{"formula": "ZrLaAs", "sg": "#139", "xc": "r2SCAN meta-GGA", "volume [Å³ per atom]": 25}
{"formula": "CuPbI3", "sg": "#164", "xc": "r2SCAN+rVV10", "volume [Å³ per atom]": 35}